Simulation summary

MgMnCr$_4$Se$_8$ (F$\bar{4}$3m), neutral Mg$_{i}$, pure-element reservoirs, 28-atom supercell
functional: r²SCAN
defect formation enthalpy ΔH$_f$: 0.2 eV

AgCu$_2$PS$_4$ (I$\bar{4}$2m), Hg$_{Cu}$, substitution level 1/8
functional: GGA-PBEsol
theoretical largest energy gap near the Fermi level: 0.834 eV
theoretical energy gap between occupied and unoccupied states: 0.000 eV

Mg4Au3In (R-3m), Mn substituting for Mg (next to 5 Au, 3 In and 6 Mg), 25% Mn
functional: AM05
density of states within about 0.4 eV of the Fermi energy: 0.376 states/eV per atom
near-E$_F$ spin polarization: -19.46 %
M$_{tot}$ per cell: 3.753 μ_B
maximum spin magnetic moment on a single atom: 3.864 μ_B

YFeF$_6$ (Fm$\bar{3}$m), (001) slab, d$_{slab}$ = 12.3 Å
functional: HSE
CBM depth below vacuum: 5.4 eV

RuIn$_2$ (P4/mmm), neutral Ru$_{In}$, 24-atom supercell, In-rich conditions
functional: PET-OMAD-S (machine-learned potential)
defect formation enthalpy ΔH$_f$: 2.6 eV

LaFe$_2$C$_2$ (Fddd), (010) slab, d$_{slab}$ = 6.4 Å
functional: optB88-vdW
remark: doubtful: it includes the strain energy of another functional's geometry
γ$_{surf}$: 1.7 J m-2

K$_2$NaNbO$_4$ (I$\bar{4}$), (100) slab, d$_{slab}$ = 5.7 Å
functional: HSE12s
theoretical energy gap: 5.2 eV

MoBiO$_4$ (Pnc2), (010) slab, d$_{slab}$ = 8.1 Å
functional: GGA-PBEsol
remark: doubtful
WF: 4.3 eV